PBEsol predicts that a neutral Ga vacancy (site 5 of 5) in Ga5InAs5Sb (No. 6) (pure-element reservoirs, 24-atom supercell) (remark: doubtful) has a defect formation enthalpy ΔHf of 2.12 eV.
HSE06+D3 predicts that POF (No. 4) has a cell parameter a of 4.741 Å, a unit-cell parameter b of 4.405 Å and a lattice parameter c of 4.996 Å.
r²SCAN gives CuAg8 (No. 12) a cell parameter a of 9.553 Å, a unit-cell parameter b of 2.905 Å, a lattice parameter c of 11.79 Å, a crystal density of 10.24 g/cm^3, a mean nearest-neighbour distance of 2.784 Å and a lattice angle β of the conventional cell of 113.3 degrees.
LDA predicts that CoHfSi (No. 129) has a computed E_gap of 0.00 eV.
r²SCAN gives the (10-11) surface of TaCo6Ge6 (P6/mmm) (7.5 Å film) an electronic DOS in a window of about ±0.2 eV centered on the Fermi energy of 0.634 states/eV per atom.
mBEEF predicts that a sheet of CdAlCl4 (P-1) (1 layer) has an electron affinity χ of 3.42 eV.
PBEsol predicts that a Pd substitutional on Ir (next to 6 Gd and 3 In) in InIrGd (No. 157) (1 in every 9 substituted) has an electronic DOS in a window of about ±0.4 eV centered on the Fermi energy of 0.721 states/eV per atom, a spin polarization near EF of -4.77 %, a total spin magnetic moment of the cell of 63.51 Bohr magnetons and a maximum site-projected spin moment of 6.987 Bohr magnetons.
r2SCAN+D3(BJ)-ATM gives a S substitutional on Cl in NbRb2Cl6 (No. 225) (1 in every 24 substituted) an electronic DOS in a window of about ±0.4 eV centered on the Fermi energy of 0.685 states/eV per atom.
r²SCAN predicts that the (100) Y2NBi surface (No. 129) (d_slab = 9.0 Å) has a specific surface energy of 1.08 J/m^2.
vdW-DF-cx predicts that Zn substituting for Ge (5-fold site) in Ru2Ge3 (P-4c2) (1 in 24) (remark: doubtful: it includes the strain energy of another functional's geometry) has a substitution energy E_sub of 1.56 eV.
HSE06 predicts that a Cl substitutional on O (site 1 of 2) in Ni2CoNaO6 (No. 12) (1 in every 30 substituted) has a cell parameter a of 4.814 Å, a unit-cell parameter b of 8.340 Å, a lattice parameter c of 6.013 Å, an avg. dopant–NN distance (3 neighbors) of 2.345 Å and a ΔV_atom/V_atom of 1.894 %.
r²SCAN predicts that Al2CuIrRu2 (No. 123) has a cell parameter a of 2.960 Å, a lattice parameter c of 8.993 Å, a crystal density of 10.79 g/cm^3, a mean nearest-neighbour distance of 2.569 Å and a smallest interatomic separation of 2.563 Å.
PBEsol gives AgAuZr4 (No. 123) an electronic DOS in a window of about ±0.2 eV centered on the Fermi energy of 0.595 states/eV per atom, an isotropic shear modulus μ (Hill approximation) of 43.45 GPa, a modulus of elasticity (Hill average) of 116.5 GPa, a stiffness matrix element C11 of 178.5 GPa, a stiffness matrix element C12 of 70.43 GPa and a stiffness matrix element C13 of 113.4 GPa.
AM05 gives a Hf substitutional on Sn in hexagonal SnPt (1 in every 16 substituted) an electronic DOS in a window of about ±0.4 eV centered on the Fermi energy of 0.359 states/eV per atom.
r²SCAN predicts that a neutral Pd-on-Y antisite in Ga3Pd2Y2 (No. 12) (cell size N_atoms = 28) has a mean outward relaxation of the nearest neighbours around the defect of -0.057 Å and a greatest distance moved by any host atom of 0.345 Å.
EV93 predicts that a Ca substitutional on Sc (site 2 of 4) in Sc4Sr3O9 (No. 146) (1 in every 8 substituted) has a total spin magnetic moment of the cell of 1.008 Bohr magnetons and a maximum site-projected spin moment of 0.201 Bohr magnetons.
PBEsol gives Sn3AlZn4Ba2 (No. 115) a cell volume per atom of 23.8 Å³ per atom.
PBEsol gives Al4CuPdSc2 (No. 38) a bulk modulus K of 109 GPa.
HSEsol predicts that a neutral Nb-on-Mo antisite in MoVNb2 (No. 225) (cell size N_atoms = 32) has an electronic DOS in a window of about ±0.4 eV centered on the Fermi energy of 1.042 states/eV per atom.
PET-OMat-S (machine-learned potential) gives a neutral In vacancy in RhPd2In4 (I4/mmm) (28-atom cell, from the pure elements) a defect formation enthalpy ΔHf of 0.96 eV.
HSE06 predicts that the (110) InNiSc2 surface (No. 123) (d_slab = 6.7 Å) (remark: doubtful: it includes the strain energy of another functional's geometry) has a specific surface energy of 1.24 J/m^2.
HSE12 gives HfZnN2 (No. 156) a computed lowest direct bandgap of 4.104 eV.
r2SCAN+D3(BJ) predicts that an Y substitutional on In (site 2 of 2) in epsilon-indium(II) selenide (No. 187) (1 in every 16 substituted) has a substitution energy E_sub of -1.46 eV.
PBEsol gives the (010) BiScS2 surface (No. 15) (d_slab = 3.6 Å) (remark: doubtful) an electronic DOS in a window of about ±0.4 eV centered on the Fermi energy of 0.356 states/eV per atom.